Calculated properties

| crystal | space group | system | functional | remark | result |
|---|---|---|---|---|---|
| Li₆Mn₄TeF₁₂ | I4̄3m, no. 217 | - | r2SCAN+U, by a search for non-collinear orders | - | M_tot (noncollinear) 0.00 μB per formula unit |
| Ga2ZrO5 | P2/c | - | r2SCAN | - | calculated band gap 3.88 eV |
| K₃NaAg₄(NO₃)₄F₄ | P1, no. 1 | - | r2SCAN | - | modulus of elasticity in shear 9 GPa; E-modulus 24 GPa |
| RuNb₂O₆ | P321, no. 150 | - | r2SCAN | - | calculated band gap 1.47 eV |
| TlAg₂AsS₄ | I4̄2m, no. 121 | (101) surface plane | r2SCAN | - | specific surface energy 0.18 J/m^2 |
| YCrNbO₆ | Pna2₁, no. 33 | - | r2SCAN+U | - | calculated band gap 0.87 eV |
| Ag₂SiO₃ | Aem2, no. 39 | - | DD-r2SCANH with spin-orbit coupling | - | calculated band gap 2.77 eV |
| PtHf₂S₅ | P3̄m1, no. 164 | - | r2SCAN+rVV10 | - | theoretical density 6.94 g cm⁻³; energy relative to competing phases 59 meV per atom; atomization energy per atom 5.78 eV per atom; DOS(EF) 0.12 per eV per atom |
| BaTaCu₂As₃ | Pnma, no. 62 | - | r2SCAN | - | heat of formation -0.60 eV per atom |
| GaTiAsO₆ | P3̄1c, no. 163 | - | r2SCAN+rVV10 | - | heat of formation -2.11 eV per atom |
| CaZrSe₃ | P2₁/m, no. 11 | - | r2SCAN | - | heat of formation -1.83 eV per atom |
| K₃CoFe₃O₈ | P1, no. 1 | - | HSE06 | - | calculated direct band gap 2.68 eV; theoretical density 3.10 g cm⁻³; energy relative to competing phases 39 meV per atom |
| MgCr₂ZrTe₅ | P6₃mc, no. 186 | - | r2SCAN+rVV10 | the magnetic order is undecided | magnetic moment per atom 0.82 μB per atom |
| Mg₂BeO₃ | Pmn2₁, no. 31 | - | r2SCAN | - | theoretical density 3.43 g cm⁻³; energy relative to competing phases 39 meV per atom; atomization energy per atom 5.56 eV per atom |
| WCo₃ | P6̄m2, no. 187 | (112̄4) surface plane | r2SCAN | - | specific surface energy 2.26 J/m^2 |
| Ni2CuSi2 | P21/m | - | r2SCAN | - | heat of formation -0.31 eV per atom |